DFT results

C on Si's site near the interface of SiO2 on the polar faces of 4H-SiC (model 3) (0.8 Å into the 4H-SiC from interface 1, the Si face, (0001), of 4H-SiC against SiO2, at a site bonded to 3 C + 1 O) was studied in HSE (remark: one site in one model; its rebonding leaves an atom further out short of a bond), where its net spin moment (charge state +2) equals 0.00 μB, its length of the C atom's shortest bond, to O (charge state +2) equals 1.331 Å and its intrinsic atomic orbital (IAO) charge of the C atom (charge state +2) equals 0.41 e.

An H atom (of a hydroxyl; nearest O at 0.981 and 1.82 Å; its O has Zn at 2.02 Å (which has 5 O), In at 2.17 Å (6 O), Zn at 2.18 Å (5 O)) at interstitial H (charge +1; as a hydroxyl; nearest metals Zn at 2.4 Å, Ga at 2.4 Å, In at 2.4 Å, Zn at 2.6 Å and In at 2.7 Å) in amorphous indium gallium zinc oxide with an atomic ratio of In:Ga:Zn = 2:1:3 was studied in r²SCAN (remark: such values missed their lab check, which had only other elements; a learned potential made the glass; includes a lasting rearrangement of the glass), where its quadrupole coupling C_Q of ²H equals 0.242 MHz and its field-gradient asymmetry η equals 0.08.

OH⁻-induced splitting of the B–O bond in the borosilicate glass model B(OH)2-OSi(OH)3 under aqueous conditions (no further explicit waters, etchant at 1 mol/L, associative path) was studied in r²SCAN-D4/SMD//B3LYP-D4 (remark: this method missed its lab check; with so few waters the separated reactants lie too high, so the etchant seems too reactive), where its Gibbs energy of the reactant complex relative to the separated reactants (25 °C) equals -78.2 kJ/mol, its Gibbs energy of the first transition state relative to the separated reactants (B-O forms and H transfer, 25 °C) equals -35.4 kJ/mol, its Gibbs energy of the intermediate relative to the separated reactants (adduct, 25 °C) equals -77.5 kJ/mol, its Gibbs energy of the second transition state relative to the separated reactants (B-O breaks, 25 °C) equals -25.5 kJ/mol and its Gibbs energy of the product complex relative to the separated reactants (25 °C) equals -75.5 kJ/mol.

Within r²SCAN, an O atom (bonded to 2 In and 2 Ga; 2.80 Å from the defect) at an O vacancy with one H 4.4 Å away (charge +1; as H on metal; the missing O was bonded to 1 In and 2 Ga; the metals nearest to the vacant site are Ga at 2.1 Å, Ga at 2.5 Å, In at 2.7 Å, In at 3.1 Å and Ga at 3.2 Å) in amorphous In-Ga oxide (In:Ga = 2:1) (remark: such values missed their lab check; a learned potential made the glass) is found to have a quadrupole coupling C_Q of ¹⁷O of -1.55 MHz and a field-gradient asymmetry η of 0.52.